Computed values

Compound; Space group; Case; Method; Remark; Result
In3Te4; R-3m; uniaxial [0001] strain of -1.5%; HSE06+D3(BJ); -; average volume per atom 28.8 Å³/atom
Mg3In2O6; R3m; -; r2SCAN+rVV10; doubtful; harmonic mean of the directional hole effective masses 2.494 m0
Co7Cu; Fm-3m; -; LDA; -; average volume per atom 10.2 Å³/atom
NaFeSb2O6; R3; -; r2SCAN; not the ground state; largest atomic spin magnetic moment 4.075 μB
Cr6Al2GaB6; C2/m; (100) biaxial strain, ε_∥ = +3%, ε_⊥ = 0; PBEsol; -; "average DOS within approximately ±0.4 eV of the Fermi level 0.630 states/eV per atom; E_strain 27.26 meV atom⁻¹; average in-plane stress (tensile positive) 15.16 GPa"
Sr2CaIrSe6; P21/c; -; MACE-MPA-0 (machine-learned potential); -; lowest Γ-point phonon frequency excluding acoustic modes (imaginary reported as negative) -42.68 cm-1
Sr2FeCuP2; P-6m2; -; r2SCAN; not the ground state; bulk modulus 67 GPa
HfSi2O6; C222; -; AM05; -; calculated energy band gap 5.16 eV
Ge2PtSe2Te2; C2/m; -; rev-vdW-DF2; -; average volume per atom 25.2 Å³/atom
GeH4; C2/c; under 2 GPa pressure; GW (G₀W₀@HSE06); -; calculated energy band gap 7.96 eV
LaZnGe; P63/mmc; -; PBEsol; -; bulk modulus 80 GPa
Mg2NiAg; Fm-3m; -; HSE06; without LO-TO splitting; highest optical phonon frequency at Γ 274 cm-1